First-principles data

Calculations on Y on C's site in 4H-SiC (P63mc) (4H polytype, quasi-cubic (k) C site, charge +3, Y relaxed off the site, like an interstitial beside a vacancy, no free-carrier scattering, 1e20 defects/cm³, averaged over directions) with PBEsol (partly with r2SCAN force constants) + T-matrix and Boltzmann transport (remark: the same calculation in r2SCAN missed its lab check on dopants that give free carriers; from a small supercell, whose images affect the defect strongly; sensitive to a small gap between the defect's levels) yield a κ$_{lat}$ at 300 K with the defects modeled as pure mass disorder of 171 W m-1 K-1.